| crystal | system | method | remark | electric quadrupole interaction constant C_Q(⁶⁷Zn) [MHz] | η (EFG) |
|---|---|---|---|---|---|
| a-InGaZnO4 (low density, 4.75 g/cc) | Zn atom (bonded to 3 O; 3.67 Å from the defect) at an O vacancy (charge +2; the missing O was bonded to 3 In; nearest metals In at 2.2 Å, In at 2.3 Å, In at 2.6 Å, Ga at 3.3 Å and Zn at 3.7 Å) | r2SCAN | such values missed their lab check; a learned potential made the glass; includes a lasting rearrangement of the glass | 51.6 | 0.68 |